| Formula | Space group | System | Method | Computed direct band gap [eV] |
|---|---|---|---|---|
| cubic O$_3$SrZr | Pm$\bar{3}$m, No. 221 | - | GW (G0W0@PBE) | 5.250 |
| HfZrO4 | C2/m | - | HSE06@PBE | 5.486 |
| ordered Ge$_{0.25}$Si$_{0.75}$ | P3m1, No. 156 | - | GW (G0W0@PBE) | 1.230 |
| Cd$_3$SSe$_3$Zn | Pm, No. 6 | (001) biaxial strain, ε$_∥$ = +2.4%, ε$_⊥$ = 0 | GLLB-SC | 1.327 |